Simulation summary

formula & symmetry & system & theory & remark & result & expt. \\
\hline
γ-N$_{3}$Nb$_{4}$ & - & zinc incorporated on the niobium sublattice (5-fold site), 1/20 substitution & HSE06 & - & substitution energy 2.32 eV & - \\
Sn5Se7 & C2/m & - & PET-OMat-S (machine-learned potential) & - & formation energy per atom -0.38 eV per atom & - \\
Hf3Sn2S3Se7 & P3m1 & - & r²SCAN+D3(BJ) & - & a-axis length 3.741 Å; unit-cell parameter c 30.73 Å & - \\
Sc3ZnAl3Ge2 & P31m & neutral Sc interstitial, 27-atom cell & HSE06 & - & DOS near E$_{F}$ (about ±0.4 eV) 0.403 states/eV per atom & - \\
Hg$_{2}$SeTe$_{3}$Zn$_{2}$ & P3m1 & (11$\bar{2}$0) slab, 4.4 Å thick film & PBEsol & - & calculated smallest direct gap 1.949 eV & - \\
CaP2 & P21/m & - & vdW-DF2 & - & mean atomic volume 22.0 Å3/atom & - \\
AgCu5 & Amm2 & (010) surface, 3.9 Å film & HSE06 & doubtful: it includes the strain energy of another functional's geometry & surface energy per unit area 1.26 J/m² & - \\
HfN$_{4}$Sc$_{4}$ & R$\bar{3}$m & (10$\bar{1}$1) slab, 8.2 Å thick film & PBEsol & - & DOS near E$_{F}$ (about ±0.2 eV) 0.450 states/eV per atom & - \\
aluminium selenide & I4$_{1}$md & - & PBEsol & - & calculated width of the largest electronic gap close to E$_{F}$ 2.398 eV; calculated energy gap between occupied and unoccupied states 2.398 eV & Al2Se3 (α): band gap = 3.1 eV \\
Al$_{3}$NbPt$_{12}$ & P4/mmm & neutral missing aluminum atom (site 2 of 2), 32 atoms per supercell & r²SCAN+SOC & - & DOS near E$_{F}$ (about ±0.4 eV) 0.558 states/eV per atom & - \\
As$_{4}$NiPdSr$_{2}$ & Amm2 & - & r²SCAN & - & mean atomic volume 21.1 Å3/atom & - \\
ScNb2B6 & P-31m & neutral Sc vacancy, 54-atom cell & LDA & - & DOS near E$_{F}$ (about ±0.4 eV) 0.197 states/eV per atom & - \\